Computed values

| compound | functional | remark | result |
|---|---|---|---|
| c-[C(C(CH2)(CH3))CHCHC(CH3)CHCH]* + O* → c-[C(C(CH2)2)CHCHC(CH3)CHCH]* + OH* on Ru(10-15) | harmonic transition-state theory on RPBE//rev-vdW-DF2 | - | log10 of the forward rate constant in s⁻¹ (200 °C, per site at unit coverages) -4.2; log10 of the forward rate constant in s⁻¹ (300 °C, per site at unit coverages) -1.2; log10 of the forward rate constant in s⁻¹ (400 °C, per site at unit coverages) 0.9; log10 of the backward rate constant in s⁻¹ (300 °C, per site at unit coverages) 1.5 |
| loss of one H atom from adsorbed CH3CH to the surface, forming CH3C* and H*, on Si-terminated NiSi2(111) | harmonic transition-state theory on optB88-vdW//rev-vdW-DF2 | the same calculation in rev-vdW-DF2 missed its lab check on barriers | log10 of the forward rate constant in s⁻¹ (200 °C) -1.9; log10 of the forward rate constant in s⁻¹ (300 °C) 0.7; log10 of the forward rate constant in s⁻¹ (400 °C) 2.6; log10 of the backward rate constant in s⁻¹ (300 °C, per site at unit coverages) 4.2 |
| the reaction SiF3* → SiF2* + F* on Si-terminated CoSi2(111) | harmonic transition-state theory on rev-vdW-DF2 | this method missed its lab check on barriers | log10 of the forward rate constant in s⁻¹ (200 °C) 5.5; log10 of the forward rate constant in s⁻¹ (300 °C) 6.7; log10 of the forward rate constant in s⁻¹ (400 °C) 7.6; log10 of the backward rate constant in s⁻¹ (300 °C, per site at unit coverages) 11.2 |
| reaction Mo(N(CH3)2)2* → Mo(CH3NCH2)(N(CH3)2)* + H* on Mo(321) | harmonic transition-state theory on RPBE//rev-vdW-DF2 | - | log10 of the forward rate constant in s⁻¹ (200 °C) 7.2; log10 of the forward rate constant in s⁻¹ (300 °C) 8.2; log10 of the forward rate constant in s⁻¹ (400 °C) 8.8; log10 of the backward rate constant in s⁻¹ (300 °C, per site at unit coverages) -0.2 |